Calculated properties

DFT (LDA) run on AlPS4 (space group I222) (remark: doubtful: it relaxed to a cell whose proportions differ from the given one's by over 8%) finished: relative energy E_rel (reference: P-42c structure) = 15.03 meV/atom
DFT-PBE run on H-LaBO3 (space group P21/m), -1% uniaxial strain along [001] finished: theoretical lowest direct band-gap energy E_dir = 4.294 eV
DFT-PBEsol run on Cd3Mg4S4Se3 (space group R3m), ε_biax = -1.2% in the (11-20) plane finished: V/N = 24.7 A^3/atom
DFT-PBE run on CaAl2Si2-type As2BaCd2 finished: V/N = 28.4 A^3/atom